PBEsol predicts that Bi diffusion along the Cu(111)/Ti-terminated TiN(111) coincidence interface (matched at 4:3 surface cells, rotated by 30°, TiN strained by -2.4% and -2.4%) (remark: the same calculation in r2SCAN missed its lab check; an idealized interface) has a diffusion barrier of the Bi_CuV_Cu pair along [$\bar{1}$01] of 0.81 eV and a diffusion barrier of the Bi_CuV_Cu pair along [1$\bar{2}$1] of 0.81 eV.